1. FePt₅ (P4/mmm), (110) surface, 7.7 Å film: SCAN+rVV10 magnetization M 0.7 Bohr magnetons per atom